Relaxed structures from a DFT study of CH3CHCH2 adsorbed on Ir(100)

They can include metastable forms and reference structures, such as a clean host or a free molecule. Learned potentials proposed many of the starting structures, and made any amorphous part.

A slab (C3H6Ir80), relaxed in rev-vdW-DF2 with the first 48 atoms held:
89
Lattice="10.9144 0 0 0 10.9144 0 0 0 25" pbc="T T F"
Ir 0 0 6
Ir 2.729 0 6
Ir 5.457 0 6
Ir 8.186 0 6
Ir 0 2.729 6
Ir 2.729 2.729 6
Ir 5.457 2.729 6
Ir 8.186 2.729 6
Ir 0 5.457 6
Ir 2.729 5.457 6
Ir 5.457 5.457 6
Ir 8.186 5.457 6
Ir 0 8.186 6
Ir 2.729 8.186 6
Ir 5.457 8.186 6
Ir 8.186 8.186 6
Ir 1.364 1.364 7.929
Ir 4.093 1.364 7.929
Ir 6.822 1.364 7.929
Ir 9.55 1.364 7.929
Ir 1.364 4.093 7.929
Ir 4.093 4.093 7.929
Ir 6.822 4.093 7.929
Ir 9.55 4.093 7.929
Ir 1.364 6.822 7.929
Ir 4.093 6.822 7.929
Ir 6.822 6.822 7.929
Ir 9.55 6.822 7.929
Ir 1.364 9.55 7.929
Ir 4.093 9.55 7.929
Ir 6.822 9.55 7.929
Ir 9.55 9.55 7.929
Ir 0 0 9.859
Ir 2.729 0 9.859
Ir 5.457 0 9.859
Ir 8.186 0 9.859
Ir 0 2.729 9.859
Ir 2.729 2.729 9.859
Ir 5.457 2.729 9.859
Ir 8.186 2.729 9.859
Ir 0 5.457 9.859
Ir 2.729 5.457 9.859
Ir 5.457 5.457 9.859
Ir 8.186 5.457 9.859
Ir 0 8.186 9.859
Ir 2.729 8.186 9.859
Ir 5.457 8.186 9.859
Ir 8.186 8.186 9.859
Ir 1.369 1.37 11.836
Ir 4.093 1.362 11.83
Ir 6.818 1.368 11.835
Ir 9.552 1.363 11.82
Ir 1.369 4.087 11.836
Ir 4.093 4.095 11.829
Ir 6.817 4.088 11.836
Ir 9.55 4.093 11.819
Ir 1.36 6.821 11.813
Ir 4.093 6.823 11.81
Ir 6.826 6.819 11.813
Ir 9.551 6.825 11.815
Ir 4.093 9.548 11.81
Ir 9.551 9.548 11.816
Ir 1.36 9.552 11.813
Ir 6.827 9.55 11.813
Ir 8.197 2.729 13.645
Ir 10.901 2.729 13.648
Ir 2.723 5.481 13.632
Ir 5.459 5.484 13.64
Ir 8.191 5.46 13.638
Ir 10.912 5.461 13.639
Ir 0.001 8.186 13.639
Ir 2.728 8.186 13.635
Ir 5.459 8.186 13.634
Ir 8.185 8.185 13.639
Ir 2.727 10.891 13.634
Ir 5.461 10.891 13.633
Ir 8.188 10.912 13.64
Ir 10.913 10.912 13.64
Ir 2.751 2.732 13.696
Ir 5.438 2.731 13.699
C 3.376 2.749 15.746
C 4.867 2.711 15.782
H 5.245 1.719 16.082
H 2.891 1.857 16.169
H 2.95 3.67 16.171
H 5.228 4.822 16.193
H 6.635 3.767 16.509
C 5.54 3.824 16.561
H 5.237 3.764 17.624

A slab (C3H6Ir80), relaxed in rev-vdW-DF2 with the first 48 atoms held:
89
Lattice="10.9144 0 0 0 10.9144 0 0 0 25" pbc="T T F"
Ir 0 0 6
Ir 2.729 0 6
Ir 5.457 0 6
Ir 8.186 0 6
Ir 0 2.729 6
Ir 2.729 2.729 6
Ir 5.457 2.729 6
Ir 8.186 2.729 6
Ir 0 5.457 6
Ir 2.729 5.457 6
Ir 5.457 5.457 6
Ir 8.186 5.457 6
Ir 0 8.186 6
Ir 2.729 8.186 6
Ir 5.457 8.186 6
Ir 8.186 8.186 6
Ir 1.364 1.364 7.929
Ir 4.093 1.364 7.929
Ir 6.822 1.364 7.929
Ir 9.55 1.364 7.929
Ir 1.364 4.093 7.929
Ir 4.093 4.093 7.929
Ir 6.822 4.093 7.929
Ir 9.55 4.093 7.929
Ir 1.364 6.822 7.929
Ir 4.093 6.822 7.929
Ir 6.822 6.822 7.929
Ir 9.55 6.822 7.929
Ir 1.364 9.55 7.929
Ir 4.093 9.55 7.929
Ir 6.822 9.55 7.929
Ir 9.55 9.55 7.929
Ir 0 0 9.859
Ir 2.729 0 9.859
Ir 5.457 0 9.859
Ir 8.186 0 9.859
Ir 0 2.729 9.859
Ir 2.729 2.729 9.859
Ir 5.457 2.729 9.859
Ir 8.186 2.729 9.859
Ir 0 5.457 9.859
Ir 2.729 5.457 9.859
Ir 5.457 5.457 9.859
Ir 8.186 5.457 9.859
Ir 0 8.186 9.859
Ir 2.729 8.186 9.859
Ir 5.457 8.186 9.859
Ir 8.186 8.186 9.859
Ir 1.362 1.365 11.816
Ir 4.092 1.366 11.82
Ir 6.821 1.365 11.819
Ir 9.553 1.365 11.815
Ir 1.366 4.088 11.813
Ir 4.098 4.097 11.836
Ir 6.815 4.097 11.835
Ir 9.55 4.089 11.813
Ir 1.363 6.822 11.81
Ir 4.09 6.822 11.83
Ir 6.824 6.822 11.829
Ir 9.551 6.822 11.81
Ir 4.097 9.547 11.835
Ir 6.816 9.545 11.836
Ir 1.364 9.555 11.813
Ir 9.548 9.554 11.813
Ir -0.001 -0.001 13.639
Ir 2.726 0.002 13.64
Ir 5.458 0.011 13.646
Ir 8.189 0.005 13.638
Ir 0 2.73 13.639
Ir 2.726 2.727 13.64
Ir 5.457 2.715 13.648
Ir 8.189 2.726 13.639
Ir 0 5.457 13.635
Ir 2.705 5.455 13.634
Ir 8.21 5.452 13.632
Ir 0 8.187 13.634
Ir 2.705 8.189 13.634
Ir 8.213 8.187 13.64
Ir 5.46 5.479 13.696
Ir 5.46 8.167 13.699
C 5.476 6.103 15.746
C 5.445 7.595 15.783
H 4.454 7.976 16.083
H 4.581 5.622 16.167
H 6.394 5.673 16.173
H 7.558 7.95 16.191
H 6.505 9.358 16.513
C 6.56 8.262 16.562
H 6.502 7.956 17.624

A slab (C3H6Ir80), relaxed in rev-vdW-DF2 with the first 48 atoms held:
89
Lattice="10.9144 0 0 0 10.9144 0 0 0 25" pbc="T T F"
Ir 0 0 6
Ir 2.729 0 6
Ir 5.457 0 6
Ir 8.186 0 6
Ir 0 2.729 6
Ir 2.729 2.729 6
Ir 5.457 2.729 6
Ir 8.186 2.729 6
Ir 0 5.457 6
Ir 2.729 5.457 6
Ir 5.457 5.457 6
Ir 8.186 5.457 6
Ir 0 8.186 6
Ir 2.729 8.186 6
Ir 5.457 8.186 6
Ir 8.186 8.186 6
Ir 1.364 1.364 7.929
Ir 4.093 1.364 7.929
Ir 6.822 1.364 7.929
Ir 9.55 1.364 7.929
Ir 1.364 4.093 7.929
Ir 4.093 4.093 7.929
Ir 6.822 4.093 7.929
Ir 9.55 4.093 7.929
Ir 1.364 6.822 7.929
Ir 4.093 6.822 7.929
Ir 6.822 6.822 7.929
Ir 9.55 6.822 7.929
Ir 1.364 9.55 7.929
Ir 4.093 9.55 7.929
Ir 6.822 9.55 7.929
Ir 9.55 9.55 7.929
Ir 0 0 9.859
Ir 2.729 0 9.859
Ir 5.457 0 9.859
Ir 8.186 0 9.859
Ir 0 2.729 9.859
Ir 2.729 2.729 9.859
Ir 5.457 2.729 9.859
Ir 8.186 2.729 9.859
Ir 0 5.457 9.859
Ir 2.729 5.457 9.859
Ir 5.457 5.457 9.859
Ir 8.186 5.457 9.859
Ir 0 8.186 9.859
Ir 2.729 8.186 9.859
Ir 5.457 8.186 9.859
Ir 8.186 8.186 9.859
Ir 1.358 1.369 11.836
Ir 4.093 1.36 11.813
Ir 6.823 1.36 11.813
Ir 9.555 1.369 11.836
Ir 1.367 4.093 11.829
Ir 4.094 4.093 11.81
Ir 6.82 4.093 11.81
Ir 9.548 4.093 11.83
Ir 1.359 6.817 11.836
Ir 4.091 6.826 11.813
Ir 6.822 6.827 11.813
Ir 9.554 6.818 11.835
Ir 1.364 9.55 11.819
Ir 4.096 9.551 11.815
Ir 6.82 9.551 11.816
Ir 9.549 9.552 11.82
Ir 5.457 0.001 13.639
Ir 2.753 2.723 13.632
Ir 5.458 2.728 13.635
Ir 8.163 2.727 13.634
Ir 2.756 5.458 13.64
Ir 5.458 5.459 13.634
Ir 8.163 5.46 13.634
Ir 0 8.197 13.645
Ir 2.732 8.191 13.638
Ir 5.457 8.185 13.639
Ir 8.183 8.188 13.64
Ir 0 10.901 13.648
Ir 2.732 10.912 13.639
Ir 8.183 10.913 13.64
Ir 0.004 2.751 13.696
Ir 0.003 5.438 13.699
C 0.027 3.375 15.745
C 10.905 4.867 15.782
H 9.915 5.246 16.085
H 0.948 2.948 16.168
H 10.049 2.892 16.171
H 2.104 5.223 16.185
H 1.053 6.633 16.505
C 1.108 5.537 16.558
H 1.052 5.234 17.62

A slab (C3H6Ir80), relaxed in rev-vdW-DF2 with the first 48 atoms held:
89
Lattice="10.9144 0 0 0 10.9144 0 0 0 25" pbc="T T F"
Ir 0 0 6
Ir 2.729 0 6
Ir 5.457 0 6
Ir 8.186 0 6
Ir 0 2.729 6
Ir 2.729 2.729 6
Ir 5.457 2.729 6
Ir 8.186 2.729 6
Ir 0 5.457 6
Ir 2.729 5.457 6
Ir 5.457 5.457 6
Ir 8.186 5.457 6
Ir 0 8.186 6
Ir 2.729 8.186 6
Ir 5.457 8.186 6
Ir 8.186 8.186 6
Ir 1.364 1.364 7.929
Ir 4.093 1.364 7.929
Ir 6.822 1.364 7.929
Ir 9.55 1.364 7.929
Ir 1.364 4.093 7.929
Ir 4.093 4.093 7.929
Ir 6.822 4.093 7.929
Ir 9.55 4.093 7.929
Ir 1.364 6.822 7.929
Ir 4.093 6.822 7.929
Ir 6.822 6.822 7.929
Ir 9.55 6.822 7.929
Ir 1.364 9.55 7.929
Ir 4.093 9.55 7.929
Ir 6.822 9.55 7.929
Ir 9.55 9.55 7.929
Ir 0 0 9.859
Ir 2.729 0 9.859
Ir 5.457 0 9.859
Ir 8.186 0 9.859
Ir 0 2.729 9.859
Ir 2.729 2.729 9.859
Ir 5.457 2.729 9.859
Ir 8.186 2.729 9.859
Ir 0 5.457 9.859
Ir 2.729 5.457 9.859
Ir 5.457 5.457 9.859
Ir 8.186 5.457 9.859
Ir 0 8.186 9.859
Ir 2.729 8.186 9.859
Ir 5.457 8.186 9.859
Ir 8.186 8.186 9.859
Ir 1.369 1.366 11.816
Ir 4.095 1.362 11.818
Ir 6.835 1.351 11.826
Ir 9.561 1.366 11.821
Ir 1.368 4.094 11.81
Ir 4.093 4.093 11.816
Ir 6.818 4.091 11.81
Ir 9.55 4.093 11.813
Ir 1.352 6.834 11.824
Ir 4.092 6.823 11.818
Ir 6.817 6.82 11.815
Ir 9.54 6.821 11.823
Ir 4.093 9.55 11.822
Ir 6.829 9.547 11.825
Ir 9.55 9.549 11.821
Ir 1.358 9.555 11.825
Ir 2.718 0.004 13.642
Ir 5.437 0.002 13.639
Ir 0.003 2.729 13.637
Ir 2.727 2.729 13.639
Ir 5.455 2.733 13.637
Ir 8.184 2.755 13.632
Ir 0.003 5.431 13.632
Ir 2.731 5.452 13.637
Ir 5.459 5.456 13.639
Ir 8.182 5.455 13.637
Ir 2.749 8.184 13.637
Ir 5.468 8.182 13.64
Ir 8.125 0.053 13.707
Ir 0.067 8.133 13.709
Ir 8.191 8.192 13.706
Ir 10.902 10.905 13.704
C 9.472 8.806 15.289
C 9.678 10.301 15.335
H 8.534 10.808 15.416
H 10.565 8.271 15.465
H 9.026 8.354 16.197
H 10.271 1.047 16.623
C 10.206 10.866 16.657
H 0.299 10.463 16.845
H 9.553 10.573 17.499

A slab (C3H6Ir80), relaxed in rev-vdW-DF2 with the first 48 atoms held:
89
Lattice="10.9144 0 0 0 10.9144 0 0 0 25" pbc="T T F"
Ir 0 0 6
Ir 2.729 0 6
Ir 5.457 0 6
Ir 8.186 0 6
Ir 0 2.729 6
Ir 2.729 2.729 6
Ir 5.457 2.729 6
Ir 8.186 2.729 6
Ir 0 5.457 6
Ir 2.729 5.457 6
Ir 5.457 5.457 6
Ir 8.186 5.457 6
Ir 0 8.186 6
Ir 2.729 8.186 6
Ir 5.457 8.186 6
Ir 8.186 8.186 6
Ir 1.364 1.364 7.929
Ir 4.093 1.364 7.929
Ir 6.822 1.364 7.929
Ir 9.55 1.364 7.929
Ir 1.364 4.093 7.929
Ir 4.093 4.093 7.929
Ir 6.822 4.093 7.929
Ir 9.55 4.093 7.929
Ir 1.364 6.822 7.929
Ir 4.093 6.822 7.929
Ir 6.822 6.822 7.929
Ir 9.55 6.822 7.929
Ir 1.364 9.55 7.929
Ir 4.093 9.55 7.929
Ir 6.822 9.55 7.929
Ir 9.55 9.55 7.929
Ir 0 0 9.859
Ir 2.729 0 9.859
Ir 5.457 0 9.859
Ir 8.186 0 9.859
Ir 0 2.729 9.859
Ir 2.729 2.729 9.859
Ir 5.457 2.729 9.859
Ir 8.186 2.729 9.859
Ir 0 5.457 9.859
Ir 2.729 5.457 9.859
Ir 5.457 5.457 9.859
Ir 8.186 5.457 9.859
Ir 0 8.186 9.859
Ir 2.729 8.186 9.859
Ir 5.457 8.186 9.859
Ir 8.186 8.186 9.859
Ir 1.36 1.366 11.813
Ir 4.092 1.363 11.81
Ir 6.826 1.365 11.813
Ir 9.55 1.361 11.815
Ir 1.369 4.098 11.836
Ir 4.093 4.09 11.829
Ir 6.817 4.099 11.836
Ir 9.55 4.093 11.819
Ir 1.367 6.817 11.835
Ir 4.093 6.824 11.83
Ir 6.817 6.816 11.836
Ir 9.549 6.823 11.82
Ir 6.826 9.548 11.813
Ir 1.359 9.55 11.813
Ir 4.093 9.552 11.81
Ir 9.55 9.552 11.816
Ir 0.001 0.001 13.639
Ir 2.727 -0.001 13.634
Ir 5.458 0 13.635
Ir 8.185 0 13.639
Ir 2.727 2.701 13.64
Ir 5.463 2.704 13.632
Ir 8.188 2.725 13.639
Ir 10.909 2.725 13.638
Ir 8.199 5.457 13.648
Ir 10.903 5.457 13.645
Ir 2.725 8.209 13.634
Ir 5.459 8.209 13.634
Ir 8.188 8.189 13.64
Ir 10.913 8.189 13.64
Ir 2.748 5.454 13.699
Ir 5.435 5.454 13.696
C 4.81 5.44 15.746
C 3.318 5.463 15.783
H 2.93 6.448 16.09
H 2.976 3.344 16.172
H 5.247 4.526 16.175
H 5.285 6.339 16.165
H 1.562 4.385 16.506
C 2.659 4.336 16.553
H 2.966 4.386 17.615
